At the ωB97M-V//r2SCAN+rVV10 level, AlMe2Cl adsorbed on chlorinated α-Al2O3(0001), with 5.1 terminal Cl and 5.1 bridging OH per nm² (coverage 0.73 per nm², intact) (remark: not checked against measurements; counts from the monomer, though the vapour can be largely dimers) shows an energy of adsorption, negative when adsorption is favorable of -0.84 eV.

At the RPBE-D3//r2SCAN+rVV10 level, atomic Cl adsorbed on α-cristobalite SiO2(101) with 2.4 OSiMe3 and 2.4 OH per nm² (coverage 0.61 per nm²) (remark: not checked against measurements; one of several forms of this termination; at best metastable, as a reacted form is lower in r2SCAN+rVV10) shows an energy of adsorption, negative when adsorption is favorable of -0.54 eV and an E_ads (vs. ½ Cl₂) of 0.76 eV.